Simulation summary

1. Bi1 Ca1 F6 [C2/m]: r²SCAN+rVV10 distance between the nearest bismuth and fluorine atoms 2.12 Å, distance between the nearest calcium and fluorine atoms 2.20 Å
2. Li3 Mn1 O6 Pb1 [P1]: r2SCAN electron band mass 11.00 m_e
3. potassium tetrabromopalladate(II) (K2PdBr4) [P4/mmm], mobile holes (h⁺): HSE06+SOC Seebeck coefficient (1e+18 cm⁻³ doping, 600 K) 768 uV/K, Seebeck coefficient (1e+19 cm⁻³ doping, 600 K) 570 uV/K, Seebeck coefficient (1e+20 cm⁻³ doping, 600 K) 372 uV/K, Seebeck coefficient (1e+21 cm⁻³ doping, 600 K) 180 uV/K
4. Ni1 O2 Se1 [P1]: r²SCAN+U single-axis rms displacement u_rms (Ni, 0 K) 0.046 Å, single-axis rms displacement u_rms (Se, 0 K) 0.042 Å, single-axis rms displacement u_rms (O, 0 K) 0.062 Å
5. Br6 Cr1 Ir1 [C2]: r²SCAN+U+rVV10 EFG tensor eigenvalue V_zz for Ir 0.96 ×10²¹ V/m², Ir quadrupolar asymmetry parameter η_Q 0.44, unsigned quadrupole coupling constant (QCC) of Ir 18.9 MHz, highest NQR transition frequency for Ir 9.75 MHz
6. brannerite-type manganese metavanadate: r²SCAN+SOC orbital magnetic moment of manganese with spins along [1 0 0.84] -0.002 μB, orbital magnetic moment of vanadium with spins along [1 0 0.84] -0.003 μB, orbital moment μ_L of Mn for b-axis magnetisation -0.001 μB
7. Au1 In4 Pt1 Sr2 [Amm2], 197Au Mössbauer spectrum: r2SCAN Au quadrupole splitting 0.88 mm/s, EFG tensor eigenvalue V_zz for Au 7.35 ×10²¹ V/m², Au quadrupolar asymmetry parameter η_Q 0.92
8. Er2 O4 S1 Si1 [Cmce]: r2SCAN hole polaron effective mass 2.3 m_e
9. YZrFe6B4 [Pmmm]: r²SCAN+SOC orbital moment per Zr atom (M ∥ a) -0.012 μB, orbital moment μ_L of Y for b-axis magnetisation -0.014 μB, orbital moment μ_L of Zr for b-axis magnetisation -0.023 μB
10. Ca1 La2 Ru1 [R3m]: r2SCAN total magnetic moment per atom 0.0 μ_B/atom
11. Ba2BiSbO6(01-12) on top of MgGeAs2(001): r²SCAN+rVV10 with HSE06 band edges valence band step from the substrate to the film -1.27 eV, conduction band step from the substrate to the film -0.19 eV
12. Au1 Pd1 Zr4 [Cmmm]: r2SCAN unsigned quadrupole coupling constant (QCC) of Au 260 MHz, highest NQR transition frequency for Au 130 MHz
13. GdNb2O6 [P-1]: HSE06 theoretical band gap 1.3 eV
14. O6 Pa1 Sr3 [R-3]: HSE06 largest absolute integrated magnetization in any O atomic sphere 0.22 μB
15. CsCuS6 [P-1], on the r2SCAN+rVV10 structure: G₀W₀@PBE theoretical band gap 2.1 eV [experiment: band gap = 2.2 eV]
16. indium titanate (In2TiO5) [Pnma], Nb-for-Ti substitution, defect formation energy minimized over growth conditions: r²SCAN with HSE06 band edges (remark: further charges may be stable) defect formation enthalpy with the Fermi energy at midgap -1.26 eV
17. amorphous AlN on InGaAs2: r2SCAN (remark: a learned potential made the glass; this method failed its lab check) gate dielectric density 2.978 g/cm^3, electronic dielectric constant of the gate insulator 4.407
18. rhombohedral perovskite LAO, H interstitial defect complexed with a vacancy on the O sublattice: HSE06 (remark: the atom fills the vacancy) E(+3/+1) - E_VBM 1.81 eV, E_CBM - E(+3/+1) 3.66 eV
19. 2D heterostructure PtSe2/Bi2Te2Se: r²SCAN+rVV10 with HSE06 band edges conduction band step from the bottom layer to the top layer 1.035 eV
20. Ag1 As1 Ga2 Se2 [I-4m2]: GW (G₀W₀@r²SCAN) theoretical band gap 1.0 eV
21. MnRhCuGa [F-43m]: r²SCAN+SOC Mn orbital moment for magnetization along [1 −1 1] 0.016 μB, Rh orbital moment for magnetization along [1 −1 1] 0.002 μB, Ga orbital moment for magnetization along [1 −1 1] 0.001 μB, Mn orbital moment for magnetization along [110] 0.019 μB, Rh orbital moment for magnetization along [110] 0.010 μB, Ga orbital moment for magnetization along [110] -0.002 μB
22. Br4 Cs1 Ge1 Tl1 [I4mm]: r²SCAN+rVV10 shifted to the HSE06 gap direct absorption onset at α = 10 μm⁻¹ 2.17 eV
23. Ba4 Bi2 O1 [I4mm], H interstitial defect: DD-RSH-CAM E(+1/-1) - E_VBM 0.66 eV, E_CBM - E(+1/-1) 0.45 eV
24. SiLaBOxNy glass (Si:La:B = 70:21:9, O:N = 59:41): r²SCAN+U with HSE06's shift (remark: a learned potential made the glass) theoretical band gap energy by the Tauc method 4.690 eV, real part of the refractive index at 633 nm 1.854